[r²SCAN+D4] Ba3InS4Cl (space group I4/mcm), V_{In}^0, 36-atom simulation cell: total magnetic moment per cell = 1 μ_B, largest on-site spin moment = 0.427 μ_B
[r2SCAN] Si2CN4 (space group Pc): lattice parameter a = 7.373 Å, length of lattice vector b = 5.468 Å, length of lattice vector c = 4.850 Å